Task: estimate the PBEsol result for Ni3Sn4 (C2/m) (uniaxially strained by -0.5% along [001]).
Answer: electronic DOS in a window of about ±0.2 eV centered on the Fermi energy 0.408 states/eV per atom, strain energy per atom 0.197 meV per atom and applied uniaxial stress (σ > 0 for tension) -0.685 GPa

Task: estimate the LDA result for Ag6Cu6Sn3Sb (Pmm2) (-4.5% biaxial strain in the (001) plane, other dimensions held).
Answer: calculated electronic band gap 0.00 eV

Q: What does PBEsol give for Co2OS (P-6m2) (pressurized to 10 GPa)?
A: The unit-cell edge length a is 2.982 angstrom, the unit-cell edge length c is 4.976 angstrom, the ρ is 7.192 g/cm3 and the mean nearest-neighbour distance is 2.122 angstrom.

Task: estimate the PBE result for BaPbTi2O6 (Pm) (-1% isotropic strain within the (001) plane).
Answer: harmonic mean of the directional hole effective masses 0.602 m_e